Calculated properties

zircon (ZrSiO₄), lanthanum substitutional on zirconium neighboring a fluorine substitutional on oxygen, charge +1, spin 1/2, about C1 symmetry, nucleus: Si with 4 O at 1.61 to 1.66 Å, 2.87 Å from the atom with the most spin by DD-PBE0 on HSE06 geometries (remark: the defect's images may have set the spin's place) => net spin on the atom (in its Voronoi cell) -0.004 electrons
monoclinic ZrO2 (P21/c), Y on Zr's site next to interstitial H, charge -1, spin 1/2, about C1 symmetry, nucleus: Zr with 7 O at 2.03 to 2.29 Å, 3.32 Å from the atom with the most spin by DD-PBE0 on HSE06 geometries (remark: this charge is never the stable one) => net spin on the atom (in its Voronoi cell) 0.047 electrons
silicon-I, iron in an interstitial position neighboring gold at a substitutional site, charge 0, spin 3/2, about Cs symmetry, nucleus: Si with 4 Si at 2.35 to 2.41 Å and 1 Fe at 2.64 Å, 2.64 Å from the atom with the most spin by DD-PBE0 on HSE06 geometries => net spin on the atom (in its Voronoi cell) 0.013 electrons
monoclinic hafnia (P2₁/c), yttrium substitutional on hafnium neighboring an aluminum substitutional on hafnium, charge -1, spin 1/2, about C1 symmetry, nucleus: Y with 7 O at 2.14 to 2.53 Å, part of the defect, 2.53 Å from the atom with the most spin by HSE06 (remark: this charge is never the stable one) => net spin on the atom (in its Voronoi cell) 0.009 electrons, net s spin on the atom (in its PAW sphere) 0.001 electrons, net p spin on the atom (in its PAW sphere) 0.009 electrons, net d spin on the atom (in its PAW sphere) 0.004 electrons, net f spin on the atom (in its PAW sphere) 0.001 electrons